compound & symmetry & method & superconducting critical temperature Tc at μ* = 0.10 [K] & superconducting critical temperature Tc at μ* = 0.16 [K] \\
\hline
Zr2SbP & P63/mmc & PBEsol + spin-orbit coupling & 0.00 & 0.00 \\
CaIrSi3 & I4mm & r2SCAN & 5.2 & 2.3 \\
Nb₅Ge & Cmmm, no. 65 & r2SCAN & 3.3 & 1.3 \\
YNi₄Al & Cmmm, no. 65 & r2SCAN & 0.00 & 0.00 \\
La₅BiTe₄ & I4/mmm, no. 139 & r2SCAN & 0.23 & 0.00 \\
La₆Sn₃O₂ & I4/mmm, no. 139 & r2SCAN & 0.46 & 0.00 \\
Mo₈P₅ & Pm, no. 6 & r2SCAN & 4.5 & 1.9 \\
YbPdH₃ & Pm3̄m, no. 221 & r2SCAN & 0.00 & 0.00 \\
A15 W₃Si & - & r2SCAN & 1.7 & 0.40 \\
Hf₂Si & I4/mcm, no. 140 & r2SCAN & 0.00 & 0.00 \\
Sc₃RhAl₃Si₂ & P6̄2m, no. 189 & r2SCAN & 0.00 & 0.00 \\
Zr3P & P42/n & PBEsol & 1.8 & 0.44 \\
Y₃MgN & Pm3̄m, no. 221 & r2SCAN & 0.00 & 0.00 \\
Zr2SnC MAX phase & P63/mmc & PBEsol + spin-orbit coupling & 1.7 & 0.39 \\
Y₆Mg₅In & Cmmm, no. 65 & r2SCAN & 0.28 & 0.00 \\
LaPtAuGa₂ & P4/nmm, no. 129 & r2SCAN & 2.8 & 1.4 \\
HfTi3N4 & Pm-3m & r2SCAN & 17 & 11 \\
CuAu₃ & Pm3̄m, no. 221 & r2SCAN & 0.00 & 0.00 \\
Nb₃Ge₂ & P4/mbm, no. 127 & r2SCAN & 10 & 6.6 \\
Sr3Ir4Sn4 & I-43m & r2SCAN & 3.5 & 1.6 \\
YMgZn & P6̄2m, no. 189 & r2SCAN & 1.1 & 0.26 \\
CuAl2-type Ta₂Ni & I4/mcm, no. 140 & r2SCAN & 2.6 & 0.94 \\
ordered Hf₀.₅Ti₀.₅N & R3̄m, no. 166 & r2SCAN & 14 & 7.9 \\
Sr2PdPt2 & Immm & r2SCAN & 0.11 & 0.00 \\
HfRh4Zn2In & P4/mmm & r2SCAN & 0.00 & 0.00 \\
C16 CuAl₂ & - & r2SCAN & 1.0 & 0.14 \\
TiTaC₂ & P4/mmm, no. 123 & PBEsol + spin-orbit coupling & 3.6 & 0.95 \\
Ti₆C₂N & P4₂/mnm, no. 136 & r2SCAN & 0.87 & 0.00 \\
Ti₃Se & Cmcm, no. 63 & r2SCAN & 1.8 & 0.41 \\
Mg₄Ir₇As₆ & Im3̄m, no. 229 & PBEsol + spin-orbit coupling & 0.30 & 0.00 \\
Mg2PtSi & P63/mmc & PBEsol + spin-orbit coupling & 0.00 & 0.00 \\
eta-Ti3N2 & R-3m & r2SCAN & 0.46 & 0.00 \\